r2SCAN molecular dynamics gives the recoil ejection of N from the surface of initially bare Mo(110), then modified (added N: 4.8 per nm²) (kick along the outward normal to the N atom, which has 3 N-Mo bonds to the surface and is outermost, 0.84 nm² cell at 0 K, one trajectory after a recoil of 7.613 eV) an E_⊥(N) at t = 5.48 fs of 5.69 eV, an E_⊥(N) at t = 12.61 fs of 2.43 eV, an E_⊥(N) at t = 23.8 fs of 1.04 eV, an E_⊥(N) at t = 39.74 fs of 0.52 eV and an E_⊥(N) at t = 59.39 fs of 0.31 eV.